Simulation summary

Within GGA-PBE, NbCo (Pm-3m) is found to have a density of states within about 0.2 eV of the Fermi level of 0.669 states/eV per atom, a mean Fermi velocity of 3.923 10⁵ m/s, a spin polarisation near the Fermi level of 23.43 % and a largest spin moment on one atom of 1.455 μB.

W<sub>2</sub>Mo (Fmmm) was studied in r²SCAN, where its density of states within about 0.2 eV of the Fermi level equals 0.437 states/eV per atom and its mean Fermi velocity equals 8.092 10⁵ m/s.

Within r²SCAN, Ba2HfRuO6 (Fm-3m) (uniaxial ε_[001] = +1.5%, ε⊥ = 0) is found to have a density of states within about 0.2 eV of the Fermi level of 0.293 states/eV per atom, a spin polarisation near the Fermi level of -100 %, a largest spin moment on one atom of 1.432 μB, an energy relative to the unstrained cell of 2.882 meV/atom and a uniaxial stress, positive in tension of 4.707 GPa.

Within optB88-vdW, Cr<sub>2</sub>FeRuN (P4/mmm) ((110)-plane biaxial strain: +1%) is found to have a density of states within about 0.2 eV of the Fermi level of 1.231 states/eV per atom.

Within GGA-PBEsol, RhAl5 (Amm2) (+1.5% uniaxial strain along [010]) is found to have a density of states within about 0.2 eV of the Fermi level of 0.389 states/eV per atom, an energy relative to the unstrained cell of 1.397 meV/atom and a uniaxial stress, positive in tension of 2.099 GPa.

Within GGA-PBEsol, AgIn (Cmmm) is found to have a density of states within about 0.2 eV of the Fermi level of 0.282 states/eV per atom and a mean Fermi velocity of 12.07 10⁵ m/s.

Within GGA-PBEsol, a sheet of CuTe (+1.5% biaxial strain in its plane) is found to have a density of states within about 0.2 eV of the Fermi level of 0.338 states/eV per atom.

Within GGA-PBEsol, MnP-type nickel germanide is found to have a density of states within about 0.2 eV of the Fermi level of 0.274 states/eV per atom.

TaNbSe<sub>5</sub> (I4mm) was studied in r²SCAN, where its density of states within about 0.2 eV of the Fermi level equals 0.481 states/eV per atom.

Within GGA-PBE, GeSi<sub>5</sub>C<sub>2</sub> (Pmm2) ((001)-plane biaxial strain: +0.5%) is found to have a density of states within about 0.2 eV of the Fermi level of 0.072 states/eV per atom, an energy relative to the unstrained cell of 0.402 meV/atom and a mean in-plane stress, positive in tension of 1.070 GPa.

HfNi<sub>2</sub>Si<sub>2</sub> (I4/mmm) (+1.6% (001) biaxial strain, out-of-plane dimension fixed) was studied in GGA-PBEsol, where its density of states within about 0.2 eV of the Fermi level equals 0.527 states/eV per atom.

AgCuAu (I4mm) (under 16 GPa) was studied in DFT-LDA, where its density of states within about 0.2 eV of the Fermi level equals 0.252 states/eV per atom and its mean Fermi velocity equals 11.12 10⁵ m/s.